DFT results

Calculations on orthorhombic Co-Pd-Ni compound Co₃Pd₄Ni [Pmm2, orthorhombic] with EAM (force field) (remark: without LO-TO splitting) yield a highest zone-center phonon of 250 cm-1. Calculations on orthorhombic InAl₃P₃Sb [Pmm2, orthorhombic] with rev-vdW-DF2 (remark: without LO-TO splitting) yield a highest zone-center phonon of 415 cm-1. Calculations on tetragonal strontium manganese silicide (SrMnSi) [P4/nmm, tetragonal] with GGA-PBEsol (remark: without LO-TO splitting) yield a highest zone-center phonon of 375 cm-1. Calculations on monoclinic lithium niobium sulfide (Li₃Nb₂S₁₁) [C2/c, monoclinic] with GGA-PBEsol (remark: without LO-TO splitting) yield a highest zone-center phonon of 516 cm-1. With GGA-PBEsol, we obtain for CuAu-ordered Ga₂PAs ((001) plane strained biaxially by -1%) (remark: without LO-TO splitting) a highest zone-center phonon of 348 cm-1. With HSE06+D3(BJ), we obtain for triclinic C₅₀H₆₀N₄S₂ [P1̄, triclinic] (at a pressure of 2 GPa) (remark: doubtful: the cell isn't fully relaxed; without LO-TO splitting) a highest zone-center phonon of 3250 cm-1. Calculations on orthorhombic manganese iron germanide (MnFeGe) [Pmmn, orthorhombic] with LDA (remark: without LO-TO splitting) yield a highest zone-center phonon of 321 cm-1. With PET-OMat-S (machine-learned potential), we obtain for rhombohedral zinc vanadium oxide (ZnVO₃) [R3̄, rhombohedral] (remark: without LO-TO splitting) a highest zone-center phonon of 782 cm-1. With HISS, we obtain for monoclinic Cu-Ag compound CuAg [P2₁/m, monoclinic] (remark: without LO-TO splitting) a highest zone-center phonon of 186 cm-1. With r²SCAN, we obtain for AlGaN2 [R-3m] (remark: without LO-TO splitting) a highest zone-center phonon of 716 cm-1. Calculations on rhombohedral indium gallium aluminum phosphide (InGa₃Al₄P₈) [R3m, rhombohedral] with MACE-MPA-0+D3(BJ) (machine-learned potential) (remark: without LO-TO splitting) yield a highest zone-center phonon of 461 cm-1. Calculations on Nb7Ir [R-3m] with GGA-PBEsol (remark: without LO-TO splitting) yield a highest zone-center phonon of 250 cm-1.